Y5Sc3P8 [No. 166] by PET-OMAD-S (machine-learned potential) -> enthalpy of formation -1.61 eV per atom
Cs4SSe [R-3m], Cl substituting for S, 1 in 4 by DFT-LDA (remark: doubtful) -> total spin magnetic moment of the cell 0.000 μB, largest local magnetic moment (spin contribution) 0.000 μB
Ti2TaW2Mo4 [C2/m], (100) surface, 6.4 Å film by DFT-LDA (remark: doubtful: it includes the strain energy of another functional's geometry) -> γ_surf 3.63 J/m^2
(100)-oriented Si2CGe surface [No. 42], film 3.5 angstroms in thickness by DFT (PBEsol) -> γ_surf 1.19 J/m^2
Fe2CoGaC [P2/m] by HSE06 hybrid DFT -> density of states within about 0.4 eV of the Fermi energy 0.260 states/eV per atom, electron spin polarization in an energy window around EF 13.79 %, largest local magnetic moment (spin contribution) 2.847 μB
Ba2Mg3Zn [No. 166], neutral interstitial H, 24-atom cell, chemical potentials of the pure elements by MACE-MPA-0 (machine-learned potential) -> formation energy -0.52 eV
GeSi3 [No. 67] by r2SCAN meta-GGA -> atomic volume 21.9 A^3/atom
SnTiO3 [P21/m] by r2SCAN meta-GGA -> enthalpy of formation -2.50 eV per atom
Pb5GeSe6 [No. 189] by PET-OMat-S (machine-learned potential) -> bulk modulus B0 45 GPa
BaSr2Ca4 [No. 156], neutral Sr on the Ba site, 28 atoms per supercell by HISS -> density of states within about 0.4 eV of the Fermi energy 0.993 states/eV per atom
CuFeSb [No. 160], Mn substitutional on Cu (8-fold site), on 1 of 8 sublattice sites by DFT (PBEsol) -> cell parameter a 4.065 Å, lattice parameter c 19.79 Å, mean dopant-site bond length (CN = 8) 2.693 Å, relative change in mean atomic volume -0.120 %
HfTi5N4O6 [No. 8], Zr substitutional on Ti (site 2 of 5), on 1 of 15 sublattice sites by DFT (PBEsol) -> substitution energy -0.45 eV
Nb2Mo3Si10 [Fmmm] by DFT (PBEsol) -> computed Eg 0.00 eV
Ni2ZnAl2 [P4/mbm] by r2SCAN meta-GGA -> density of states within about 0.4 eV of the Fermi energy 0.239 states/eV per atom
Nb5WCN5 [Cm], neutral Nb vacancy (site 1 of 5), 36-atom cell, from the pure elements by PET-OMat-S (machine-learned potential) -> formation energy 1.60 eV
Sc5Al3N8 [No. 47], C substitutional on N (site 5 of 5), x_C = 3.12% by r2SCAN meta-GGA -> cell parameter a 3.046 Å, unit-cell edge length b 4.400 Å, lattice parameter c 12.28 Å, mean dopant-site bond length (CN = 6) 2.233 Å, relative change in mean atomic volume 0.373 %
ReO3 [P6/mmm], (10-10) surface, 9.3 Å film by HSE06 hybrid DFT (remark: doubtful: it includes the strain energy of another functional's geometry) -> γ_surf 1.15 J/m^2
RbPt2Se3 [R-3m], neutral Pt vacancy (4-fold site), 24-atom cell, from the pure elements by TPSS (remark: doubtful: it includes the strain energy of another functional's geometry) -> formation energy 1.45 eV
NiAs-type NbS [P63/mmc] by DFT (PBEsol) -> enthalpy of formation -1.12 eV per atom
Ga3As2Sb [No. 115] by r2SCAN meta-GGA -> cell parameter a 4.123 Å, lattice parameter c 17.45 Å
Nb3Mo3AgAl [No. 146], Re substitutional on Mo, x_Re = 16.7% by rSCAN -> density of states within about 0.4 eV of the Fermi energy 0.916 states/eV per atom
Sr2MgZnBi4 [No. 5], neutral Mg vacancy, 32 atoms per supercell by r2SCAN meta-GGA -> average nearest-neighbor outward relaxation at the defect site -0.090 Å, maximum displacement of a host atom from its unrelaxed position 0.218 Å
Ca5Mg4Y [P4/mmm], (110) surface, 8.2 Å film by HSE06 hybrid DFT (remark: doubtful) -> density of states within about 0.2 eV of the Fermi energy 0.802 states/eV per atom
K2NaRhF6 [Fm-3m], (110) surface, 5.9 Å film by HSE06 hybrid DFT -> computed Eg 4.35 eV
YClBr2 [No. 12], freestanding sheet, layer count 5 by HISS -> computed minimum vertical band gap 5.688 eV
In5GaN4As2 [No. 1], Sn substitutional on As (next to 1 Ga and 3 In), on 1 of 4 sublattice sites by SG4 (remark: doubtful: it includes the strain energy of another functional's geometry) -> substitution energy 1.31 eV
LaRu2AlO6 [Pmn21] by r2SCAN meta-GGA -> atomic volume 11.0 A^3/atom
Ca5Ir3S4O8 [No. 38] by DFT (PBEsol) -> total magnetic moment per atom 0.04 μ_B/atom
(10-10)-oriented ZrAgAl surface [No. 189], film 5.9 angstroms in thickness by HSE06 hybrid DFT -> density of states within about 0.2 eV of the Fermi energy 0.919 states/eV per atom
Mo3Ni2N [No. 213], neutral N vacancy, 24-atom cell, chemical potentials of the pure elements by r2SCAN meta-GGA -> formation energy 2.28 eV
MgPtIn, (100) surface slab, ~14 Å thick, outermost In replaced by Al by DFT (PBEsol) -> average nearest-neighbour interatomic distance 2.668 Å, thickness excluding van der Waals radii 12.15 Å, first-neighbor distance from a substitutional site to the film's host atoms 2.463 Å
(001)-oriented Na2Cu2ZrS4 surface [No. 12], film 19.5 angstroms in thickness by r2SCAN meta-GGA -> computed minimum vertical band gap 0.159 eV